First-principles data

According to harmonic transition-state theory on RPBE//rev-vdW-DF2, the reaction IrCl(CO)3* → IrCl(CO)2* + CO* on Ir(111) precovered with 15.5 Zn per nm² (1.03 nm² cell) (remark: the barrier may be too high, as the path starts above the reactants' lowest state; the path may rise further; only an estimate, as no saddle converged; may be too fast, as any rise to the separated fragments isn't counted; further bonds break past the saddle) has a log10 of the reaction probability per collision from the gas (300 °C) of -11.4.

At the harmonic transition-state theory on RPBE//rev-vdW-DF2 level, the dissociation of adsorbed HCOOH into adsorbed HCO and adsorbed OH on Ru(10-15) bearing 1.2 1,3-cyclohexadiene molecules per nm² (1.69 nm² cell, chd: 1,3-cyclohexadiene) (remark: any barrier to entering the layer is left out) shows a log10 of the reaction probability per collision from the gas (300 °C, if the layer doesn't block it) of -4.4.

According to harmonic transition-state theory on RPBE//rev-vdW-DF2, the reaction Mo(N(CH3)2)4* → Mo(CH3NCH2)(N(CH3)2)3* + H* on Mo(321) precovered with 5.4 Si per nm² (1.67 nm² cell) (remark: may be too fast, as any rise to the separated fragments isn't counted) has a log10 of the reaction probability per collision from the gas (300 °C) of -13.5.

At the harmonic transition-state theory on RPBE//rev-vdW-DF2 level, RhF6* dissociation to RhF5* + F* on O/Rh(111) with 9.9 O atoms/nm² (supercell area of 1.01 nm²) (remark: the barrier may be too high, as the path starts above the reactants' lowest state; the layer rearranges into a higher form than its reference, and a lower one may exist; the search may have missed a lower arrangement of the layer; any barrier to entering the layer is left out; no saddle was found on the path; may be too fast, as any rise to the separated fragments isn't counted) shows a log10 of the reaction probability per collision from the gas (300 °C, if the layer doesn't block it) of -7.0.

At the harmonic transition-state theory on r2SCAN+rVV10//rev-vdW-DF2 level, the reaction SiH3N(CH3)2* → N(CH3)2* + SiH3* on Si-terminated CoSi2(111) precovered with 4.0 (Cp) per nm² (supercell area of 1.49 nm²) (remark: the same calculation in rev-vdW-DF2 missed its lab check on clean surfaces' barriers; the layer has a lower arrangement that the search missed; the barrier may be too high, as the path starts above the reactants' lowest state; the barrier may be too low, as DFT didn't follow the whole path; may be too fast, as any rise to the separated fragments isn't counted) shows a log10 of the reaction probability per collision from the gas (300 °C, if the layer doesn't block it) of -19.3.

At the harmonic transition-state theory on RPBE//rev-vdW-DF2 level, cleavage of WO2Cl2* into WOCl2* + O* on a tetragonal WSi2(112) slab terminated by Si and pre-covered by 4.0 N(CH3)2 per nm² (supercell area of 1.24 nm²) (remark: the surface itself rearranges; the layer rearranges into a higher form than its reference, and a lower one may exist; any barrier to entering the layer is left out; may be too fast, as any rise to the separated fragments isn't counted) shows a log10 of the reaction probability per collision from the gas (300 °C, if the layer doesn't block it) of -25.8.

At the harmonic transition-state theory on rev-vdW-DF2 level, the dissociation of MoOCl4* into MoOCl3* and Cl* on the Si-terminated (112) surface of tetragonal MoSi2 precovered with 6.5 Cl atoms/nm² (supercell area of 1.24 nm²) (remark: this method missed its lab check on clean surfaces' barriers; the saddle has no imaginary mode on a rigid slab; the surface itself rearranges; the layer rearranges into a higher form than its reference, and a lower one may exist; may include a further rebuilding of the surface; any barrier to entering the layer is left out; may be too fast, as any rise to the separated fragments isn't counted) shows a log10 of the reaction probability per collision from the gas (300 °C, if the layer doesn't block it) of -2.6.

According to harmonic transition-state theory on RPBE//rev-vdW-DF2, the reaction Ti(N(CH3)2)2Cl2* → Ti(N(CH3)2)2Cl* + Cl* on Al-terminated γ-TiAl(110) precovered with 17.5 Al per nm² (supercell area of 1.37 nm²) (remark: may be too fast, as any rise to the separated fragments isn't counted) has a log10 of the reaction probability per collision from the gas (300 °C) of -14.0.

At the harmonic transition-state theory on RPBE//rev-vdW-DF2 level, TiI4(ads) → TiI3(ads) + I(ads) on Al-terminated Al3Ti(110), C2H5-precovered at 5.7 nm⁻² (supercell area of 1.4 nm²) (remark: the saddle has no imaginary mode on a rigid slab; the program warned about an electronic state; the layer rearranges into a higher form than its reference, and a lower one may exist; may be too fast, as any rise to the separated fragments isn't counted) shows a log10 of the reaction probability per collision from the gas (300 °C, if the layer doesn't block it) of -25.1.

At the harmonic transition-state theory on optB88-vdW//rev-vdW-DF2 level, Al(CH3)2Cl(ads) → Al(CH3)2(ads) + Cl(ads) on Al-terminated RuAl(100), CH3-precovered at 6.5 nm⁻² (supercell area of 1.07 nm²) (remark: the same calculation in rev-vdW-DF2 missed its lab check on clean surfaces' barriers; the saddle has no imaginary mode on a rigid slab; the layer rearranges into a higher form than its reference, and a lower one may exist; may be too fast, as any rise to the separated fragments isn't counted) shows a log10 of the reaction probability per collision from the gas (300 °C, if the layer doesn't block it) of -13.5.

At the harmonic transition-state theory on rev-vdW-DF2 level, the reaction Cu(hfac)(cod)* → Cu(cyclo[CH2CH2CHCHCH2CHCHCH])(hfac)* + H* on Al-terminated θ-CuAl2(001) precovered with 1.6 hfac per nm² (1.83 nm² cell, cod: 1,5-cyclooctadiene, hfac: hexafluoroacetylacetonate) (remark: this method missed its lab check on clean surfaces' barriers; the barrier may be far too high, as the path may not begin at the reactant's lowest pose; the surface itself rearranges; the layer rearranges into a higher form than its reference, and a lower one may exist; the barrier may be too low, as DFT didn't follow the whole path; may be too fast, as any rise to the separated fragments isn't counted) shows a log10 of the reaction probability per collision from the gas (300 °C, if the layer doesn't block it) of -0.9.

At the harmonic transition-state theory on RPBE//rev-vdW-DF2 level, the reaction NiCp(NO)* → Ni(cyclo[CCHCHCHCH])(NO)* + H* on Al/Ni-terminated NiAl(110) precovered with 4.3 C2H5 per nm² (supercell area of 0.94 nm²) (remark: the barrier may be too high, as the path starts above the reactants' lowest state; the layer rearranges into a higher form than its reference, and a lower one may exist; may be too fast, as any rise to the separated fragments isn't counted) shows a log10 of the reaction probability per collision from the gas (300 °C, if the layer doesn't block it) of -31.6.